SnS2, sheet, ε_biax = +3% in plane
functional: GGA-PBEsol
ionization potential: 7.0 eV

MoSe2, sheet, -2% biaxial strain in its plane
functional: GGA-PBEsol
ionization potential: 5.3 eV

BP, sheet
functional: GGA-PBE
ionization potential: 5.3 eV

In2TaNbP4Br4, sheet
functional: GGA-PBE
remark: doubtful
ionization potential: 5.9 eV

H2FeO2, sheet, ε_biax = +1% in plane
functional: HSE06 hybrid DFT
ionization potential: 2.6 eV

As, sheet, in-plane uniaxial ε = +2%, ⊥ shortest lattice translation
functional: DFT-LDA
ionization potential: 4.2 eV

GeYSbTe4, sheet
functional: GGA-PBEsol
remark: doubtful
ionization potential: 6.0 eV

ScSbSeTe2, sheet, +1% uniaxial strain along a shortest lattice vector
functional: HSE06 hybrid DFT
remark: doubtful: the k-points may have missed a band edge, or a crossing of bands
ionization potential: 6.3 eV

GeSe, sheet
functional: HSE06 hybrid DFT
ionization potential: 4.4 eV

Pb3GeSe4, sheet
functional: GGA-PBEsol
remark: doubtful
ionization potential: 3.8 eV

BiSbS3, sheet
functional: HSE06@PBE
ionization potential: 6.2 eV

PbO, sheet
functional: r2SCAN+rVV10+SOC
ionization potential: 5.1 eV

PtAsF, sheet, in-plane uniaxial ε = +0.75%, ⊥ shortest lattice translation
functional: HSE06 hybrid DFT
remark: doubtful
ionization potential: 6.8 eV

MoS2, sheet, -1.6% biaxial strain in its plane
functional: GGA-PBEsol
ionization potential: 5.9 eV

PtSe2, sheet
functional: DFT-LDA
ionization potential: 5.9 eV

Bi4SeTe5, sheet, +1% uniaxial strain along the shortest lattice vector
functional: GGA-PBE
remark: doubtful
ionization potential: 5.7 eV